Cu2GaSe3 in Cc, #9 was studied in r²SCAN+rVV10, where its elongation ratio of the Wulff shape equals 1.04, its flatness of the minimum-surface-energy crystal shape equals 1.011, its percentage of total facet area from the dominant form in the equilibrium morphology equals 27 %, its average surface energy of the equilibrium crystal shape equals 0.64 J/m² and its E_form (5 nm NP) equals -0.341 eV/atom.